DFT results

Task: estimate the WC result for orthorhombic Na2InGaS4 (#38).
Answer: computed direct band gap 1.448 eV

Q: What does rVV10 give for triclinic C4H15B11Br6Si (#2)?
A: The computed direct band gap is 3.552 eV.

Q: What does hybrid DFT (HSE06) give for monoclinic C5RuSe5 (#15) (at 2 GPa)?
A: The computed direct band gap is 1.617 eV and the harmonic mean of the directional hole effective masses is 0.877 m_0.

Task: estimate the DSH result for orthorhombic C14H8N2Se3 (#29).
Answer: computed direct band gap 2.725 eV